ZrO$_2$:Ca (3.12 cat%) in the monoclinic P21/c phase with compensating V_O on 1.56% of sites, clamped to the polar phase's (001) plane at 0% biaxial strain, in its own lowest orientation, one quasi-random Zr31CaO63 cell / r²SCAN+rVV10 / average Z*$_{Born}$(Ca) 2.56 e / average Z*$_{Born}$(Zr) 5.27 e / average Z*$_{Born}$(O) -2.63 e
Ca-doped polar orthorhombic Hf$_{0.5}$Zr$_{0.5}$O$_2$ (Pca2₁) with Ca on 3.12% of cation sites and charge-compensating vacancies on 1.56% of O sites, (111) film at -3% biaxial strain, one quasi-random Zr16Hf15CaO63 cell / r²SCAN+rVV10 / average Z*$_{Born}$(Ca) 2.58 e / average Z*$_{Born}$(Hf) 5.22 e / average Z*$_{Born}$(Zr) 5.31 e / average Z*$_{Born}$(O) -2.63 e
ZrO$_2$:Ca (6.25 cat%) in the monoclinic P21/c phase with compensating V_O on 3.12% of sites, clamped to the polar phase's (001) plane at -2% biaxial strain, in its own lowest orientation, one quasi-random Zr30Ca2O62 cell / r²SCAN+rVV10 (remark: the monoclinic phase is strongly distorted) / average Z*$_{Born}$(Ca) 2.51 e / average Z*$_{Born}$(Zr) 5.25 e / average Z*$_{Born}$(O) -2.62 e
Hf$_{0.5}$Zr$_{0.5}$O$_2$ in the tetragonal P42/nmc structure with Ca replacing 6.25% of the cations, charge-balanced by vacancies on 3.12% of the O sites, clamped to the polar phase's (001) plane at 0% biaxial strain, in its own lowest orientation, one quasi-random Hf15Zr15Ca2O62 cell / r²SCAN+rVV10 (remark: the tetragonal cell is distorted, and is tetragonal only on average) / average Z*$_{Born}$(Ca) 2.53 e / average Z*$_{Born}$(Hf) 5.20 e / average Z*$_{Born}$(Zr) 5.32 e / average Z*$_{Born}$(O) -2.63 e